First-principles data

Q: What does r2SCAN on HSE06 geometries give for a complex of C-site B and Si-site P (B_C–P_Si) in 4H-SiC in #186 (4H polytype, charge +1, spin 1/2, on the quasi-cubic site of C and the quasi-cubic site of Si, about C1 symmetry, nucleus: C with 4 Si at 1.89 to 1.91 Å, 3.07 Å from the atom with the most spin, mean of 2 alike) (remark: in a test radical the isotropic part was over 25% off the all-electron value)?
A: The isotropic ¹³C hyperfine coupling constant is 21.1 MHz and the anisotropic ¹³C HFC A_aniso (A∥ = A_iso + 2A_aniso) is 10.8 MHz.

Q: What does DD-PBE0 on HSE06 geometries give for Tc on C's site in C in Fd-3m (charge 0, spin 1/2, about D2d symmetry, nucleus: C with 3 C at 1.50 to 1.51 Å and 1 Tc at 1.83 Å, 1.83 Å from the atom with the most spin, mean of 4 alike)?
A: The isotropic ¹³C hyperfine coupling constant is -14.1 MHz, the anisotropic ¹³C HFC A_aniso (A∥ = A_iso + 2A_aniso) is 0.72 MHz and the spin density integrated over the atom's Voronoi cell is 0.012 electrons.